{"compound": "clean GaAs(110) surface", "system": "surface As atom (bonded to H and 3 Ga; 0.4 Å below the adsorbate-free surface's top heavy atom) beside the adsorbed product of the step MeOH → OMe* + H* (MeOH dissociates at a bond to H), at a coverage of 0.74/nm²", "method": "PBEsol ΔSCF on r2SCAN+rVV10 geometries", "remark": "its lab check passed, but had no case like this; the product may have lower forms", "ΔBE(As 3d5/2) vs. the substrate peak [eV]": 0.56}
{"compound": "pristine monoclinic ZrO2(-111)", "system": "As atom (bonded to 3 H, and to Zr of the surface) of intact adsorbed AsH3, at a coverage of 0.75/nm²", "method": "PBEsol ΔSCF on r2SCAN+rVV10 geometries", "remark": "not checked against measurements", "XPS chemical shift of As 3d5/2 vs. As bonded to 3 H in AsH3(g) [eV]": -0.60}